First-principles data

1. free-standing (011) slab of nonpolar orthorhombic (Pbcn) ZrO2 with 8 cation layers, Miller indices referred to a 5.0 × 5.6 × 5.2 Å cell, 3 H2O adsorbed per 38 Å² surface cell on each side: r2SCAN+rVV10 (remark: not checked against measurements; the Pbcn crystal isn't quite a minimum; sensitive to the arrangement of H) average bond length of OH bonded to 2 cations on the surface with the lower vacuum level 2.20 Å, average Bader charge of OH bonded to 2 cations on the surface with the lower vacuum level -0.71 e, average bond length of H2O bonded to 1 cation on the surface with the lower vacuum level 2.35 Å, average Bader charge of H2O bonded to 1 cation on the surface with the lower vacuum level -0.01 e
2. free-standing Hf0.5Zr0.5O2 slab (parent phase: tetragonal P42/nmc, orientation: (101), cation layers: 5), indices based on a 3.6 × 3.6 × 5.2 Å unit cell, layered Hf/Zr ordering, 1 adsorbed HCl per face, 45 Å² surface cell: r2SCAN+rVV10 (remark: not checked against measurements) average M–OH bond length for surface OH coordinated to 2 cations 2.25 Å, average Bader charge of surface OH bonded to 2 cations -0.72 e
3. slab model of the orthorhombic Pca21 HfO2 (001) surface (free-standing, 6 cation layers), polarization along c, per 26 Å² cell: 2 H2O on each side, 1 H⁺ removed from the positive side and added to the negative side: r2SCAN+rVV10 (remark: not checked against measurements) avg. OH–cation bond length (CN 2, negative polar face) 2.18 Å, ⟨q_Bader⟩ for OH coordinated by 2 cations on the negative polar face -0.68 e, mean metal–H2O distance for H2O bonded to 1 metal atom at the negative polar face 2.25 Å, mean Bader charge on H2O bonded to 1 cation at the negative polar face -0.02 e
4. unsupported (101) slab of rutile TiO2 (space group P42/mnm) containing 6 cation layers, 2 by 1 cell, each surface having taken up 5 H2O for every 50 Å²: r2SCAN+rVV10 (remark: not checked against measurements; some molecules are loosely bound and turn easily; sensitive to the arrangement of H) average bond length of 2-fold cation-coordinated OH at the termination with the higher vacuum level 2.02 Å, mean net charge per OH from Bader analysis (bound to 2 cations, higher-vacuum-level face) -0.63 e, mean Bader charge of H2O bound to no cations (at the face with the higher vacuum level) 0.01 e, average bond length of H2O bonded to 1 cation on the surface with the higher vacuum level 2.15 Å, mean Bader charge on H2O coordinated to 1 cation on the higher-vacuum-level side 0.02 e
5. unsupported (010) thin film of β-phase (C2/m) Ga2O3 with a thickness of 10 cation layers, Miller indices referred to a 12.2 × 3.0 × 5.8 Å cell, 3 HCl adsorbed per 69 Å² surface cell on each side: r2SCAN+rVV10 (remark: not checked against measurements; sensitive to the arrangement of H) average bond length of 2-fold cation-coordinated OH at the termination with the higher vacuum level 1.92 Å, mean net charge per OH from Bader analysis (bound to 2 cations, higher-vacuum-level face) -0.62 e